Simulation summary

Compound, Symmetry, System, Functional, Remark, Principal ¹⁷O hyperfine value (smallest in size) [MHz], Principal ¹⁷O hyperfine value (middle in size) [MHz], Principal ¹⁷O hyperfine value (largest in size) [MHz], Core-polarization part of the isotropic ¹⁷O hyperfine coupling [MHz]
alpha-quartz SiO2, P3221, "Fe on Si's site, charge -2, spin 2, about C2 symmetry, nucleus: O with 2 Si at 1.59 to 1.63 Å, 4.44 Å from the atom with the most spin, mean of 2 alike", HSE06 hybrid DFT, -, -0.59, -0.61, -1.06, 0.02
monoclinic HfO2, P21/c, "P on Hf's site, charge 0, spin 1/2, about C1 symmetry, nucleus: O with 1 P at 1.57 Å and 2 Hf at 2.22 to 2.26 Å, 1.57 Å from the atom with the most spin", HSE06 hybrid DFT, this charge is never the stable one, -20.3, -21.2, -71.0, 13.1